* Ga$_{2}$ZnSiAs$_{4}$ (I$\bar{4}$2m), positive charge carriers (holes): HSE06+SOC thermoelectric power at 600 K and a carrier density of 1e+18 cm⁻³ 558 uV/K, thermoelectric power at 600 K and a carrier density of 1e+19 cm⁻³ 363 uV/K, thermoelectric power at 600 K and a carrier density of 1e+20 cm⁻³ 188 uV/K, thermoelectric power at 600 K and a carrier density of 1e+21 cm⁻³ 75 uV/K